Computed values

r2SCAN meta-GGA run on A15 triniobium aluminide finished: V/N = 17.4 Å³ per atom
r2SCAN meta-GGA run on HfSc₂Si₃O₁₁ [Pn-3, no. 201] finished: V/N = 9.0 Å³ per atom
r2SCAN+rVV10 run on PbIn₄NaSb₃ [P-43m, no. 215] finished: V/N = 33.2 Å³ per atom
r2SCAN meta-GGA run on ZrGa₂AgO₆ [P2/c, no. 13] finished: V/N = 11.1 Å³ per atom
r2SCAN+rVV10 run on Re₂LaAs₅ [P-1, no. 2], spin-paired calculation finished: V/N = 20.6 Å³ per atom
r2SCAN meta-GGA run on Al₄W₂Si [C2/m, no. 12] finished: V/N = 14.5 Å³ per atom
r2SCAN+rVV10 run on SnLa₂Sb [Cmcm, no. 63] finished: V/N = 33.5 Å³ per atom
r2SCAN+rVV10 run on ScBiO₂ [P-1, no. 2] finished: V/N = 16.8 Å³ per atom
r2SCAN+rVV10 run on Sn₂VO₆B [Pc, no. 7] finished: V/N = 11.7 Å³ per atom
r2SCAN+rVV10 run on ZnSeF₆ [R-3, no. 148] finished: V/N = 12.4 Å³ per atom
r2SCAN+rVV10 run on Cu3Ga2Sb3 [P21/c] finished: V/N = 21.2 Å³ per atom
r2SCAN+rVV10 run on CoBiYS₅ [P1, no. 1] finished: V/N = 20.0 Å³ per atom
r2SCAN meta-GGA run on Hf₄Zn₃N₄ [P3m1, no. 156], spin-paired calculation finished: V/N = 13.5 Å³ per atom
r2SCAN meta-GGA run on Be3Zn3P4 [Pmm2] finished: V/N = 15.8 Å³ per atom
r2SCAN meta-GGA run on Ga₂FeMn [P-1, no. 2] finished: V/N = 14.2 Å³ per atom
r2SCAN meta-GGA run on ZnBeP₂ [Pca2₁, no. 29] finished: V/N = 16.2 Å³ per atom
r2SCAN meta-GGA run on YMnNi [Imma] finished: V/N = 17.1 Å³ per atom
r2SCAN+U+rVV10 run on TiCO₃ [P-1, no. 2] finished: V/N = 11.8 Å³ per atom
r2SCAN+U run on TiHfAuO₅ [Cmmm, no. 65] finished: V/N = 12.8 Å³ per atom
r2SCAN+rVV10 run on Al₂Te₂S [Cc, no. 9] finished: V/N = 29.5 Å³ per atom
r2SCAN meta-GGA run on CuTaLaSi [Cmcm, no. 63] finished: V/N = 20.4 Å³ per atom
r2SCAN+rVV10 run on V3Se5 [C2/c] finished: V/N = 20.1 Å³ per atom
r2SCAN+U run on CuTiO2 [P-1] finished: V/N = 11.4 Å³ per atom
r2SCAN meta-GGA run on Be₄LiAs₃ [R3m, no. 160] finished: V/N = 14.6 Å³ per atom
r2SCAN meta-GGA run on Sc4B3Bi [P-6m2] finished: V/N = 16.6 Å³ per atom
r2SCAN+rVV10 run on NbAuSbTe₄ [Cmc2₁, no. 36] finished: V/N = 28.8 Å³ per atom
r2SCAN meta-GGA run on NbAg₂O₃ [P31m, no. 157] finished: V/N = 15.0 Å³ per atom
r2SCAN meta-GGA run on WBa₂PN₅ [Pnma, no. 62] finished: V/N = 18.1 Å³ per atom
r2SCAN meta-GGA run on Ga₂C [C2, no. 5] finished: V/N = 15.9 Å³ per atom
r2SCAN+U+rVV10 run on Co₂Sr₃O₅Br₂ [Imm2, no. 44] finished: V/N = 16.3 Å³ per atom
r2SCAN+U+rVV10 run on SnCrSeO₄ [P1, no. 1] finished: V/N = 14.2 Å³ per atom
r2SCAN+U run on SrFeSi2O6 [I4/m] finished: V/N = 13.1 Å³ per atom